{"compound": "Tl₂PtS₂", "space_group": "No. 55", "method": "r2SCAN+rVV10", "energy above competing phases [meV/atom]": 21}
{"compound": "Fe₃TiO₆", "space_group": "No. 1", "method": "r2SCAN+U", "energy above competing phases [meV/atom]": 51}